Compound; Symmetry; System; Theory; Calculated band gap [eV]
Sn2K2Se5S; P1, No. 1; -; evGW@r2SCAN; 2.74
Pb4CdTeSe4; I4/m; -; LDA; 0.00
1T-vanadium(IV) telluride; P-3m1, No. 164; -4.5% (0001) biaxial strain; r2SCAN+D3(BJ); 0.00
GaCuBe2Te4; I-42m, No. 121; -; HSE06; 1.62